{"formula": "monoclinic SbI₂Cl", "sg": "P2₁, No. 4", "xc": "HSE06, with r2SCAN's spin-orbit correction", "theoretical cell absorber E_g [eV]": 2.44}
{"formula": "tetragonal Ga₆AlAs₇", "sg": "I4̄m2, No. 119", "xc": "HSE06, with r2SCAN's spin-orbit correction", "theoretical cell absorber E_g [eV]": 1.42}
{"formula": "orthorhombic ZnGaAlAs₂Se", "sg": "Pmn2₁, No. 31", "xc": "HSE06, with r2SCAN's spin-orbit correction", "theoretical cell absorber E_g [eV]": 1.83}
{"formula": "monoclinic TeS₅", "sg": "C2, No. 5", "case": "light: 450, lifetime: 1, gap: HSE06, bands: semilocal", "xc": "HSE06, with r2SCAN's spin-orbit correction", "theoretical cell absorber E_g [eV]": 2.15}
{"formula": "ZnAl2SnAs4", "sg": "I-42m", "case": "light: sun, lifetime: 1, gap: HSE06, bands: semilocal", "xc": "HSE06, with r2SCAN's spin-orbit correction", "theoretical cell absorber E_g [eV]": 1.52}
{"formula": "CdAlSiAs3", "sg": "I-42d", "case": "light: lamp, lifetime: 1, gap: HSE06, bands: semilocal", "xc": "HSE06, with r2SCAN's spin-orbit correction", "theoretical cell absorber E_g [eV]": 1.64}
{"formula": "orthorhombic Sb₂S₃ (antimony trisulfide)", "sg": "Pnma, No. 62", "case": "light: 638, lifetime: 1, gap: HSE06, bands: semilocal", "xc": "HSE06, with r2SCAN's spin-orbit correction", "theoretical cell absorber E_g [eV]": 1.60, "experiment": "band gap 1.63 eV (300 K, direct)"}
{"formula": "rhombohedral Sn₈SeS₇", "sg": "R3, No. 146", "case": "light: lamp, lifetime: 1, gap: HSE06, bands: semilocal", "xc": "HSE06, with r2SCAN's spin-orbit correction", "theoretical cell absorber E_g [eV]": 1.45}
{"formula": "cubic Al₄SbAs₃", "sg": "P4̄3m, No. 215", "case": "light: 638, lifetime: 1, gap: HSE06, bands: semilocal", "xc": "HSE06, with r2SCAN's spin-orbit correction", "theoretical cell absorber E_g [eV]": 1.22}
{"formula": "Na3AcBi2Se4S2", "sg": "C2/m", "case": "light: 520, lifetime: 1, gap: HSE06, bands: semilocal", "xc": "HSE06, with r2SCAN's spin-orbit correction", "theoretical cell absorber E_g [eV]": 2.05}
{"formula": "monoclinic CdZn₄Te₅", "sg": "P2₁, No. 4", "xc": "HSE06, with r2SCAN's spin-orbit correction", "theoretical cell absorber E_g [eV]": 1.82}
{"formula": "orthorhombic Cd₂BeO₃", "sg": "Cmc2₁, No. 36", "xc": "HSE06, with r2SCAN's spin-orbit correction", "theoretical cell absorber E_g [eV]": 2.19}
{"formula": "tetragonal CdAl₂SnAs₄", "sg": "I4̄2m, No. 121", "case": "light: sun, lifetime: 1, gap: HSE06, bands: semilocal", "xc": "HSE06, with r2SCAN's spin-orbit correction", "theoretical cell absorber E_g [eV]": 1.35}
{"formula": "MgZn2Se3", "sg": "Imm2", "case": "light: 450, lifetime: 1, gap: HSE06, bands: semilocal, shift: -0.1", "xc": "HSE06, with r2SCAN's spin-orbit correction and a shift set by hand", "remark": "with an input set by hand", "theoretical cell absorber E_g [eV]": 2.55}
{"formula": "monoclinic CsBiSe₂", "sg": "C2/c, No. 15", "case": "light: 520, lifetime: 1, gap: HSE06, bands: semilocal", "xc": "HSE06, with r2SCAN's spin-orbit correction", "theoretical cell absorber E_g [eV]": 1.92}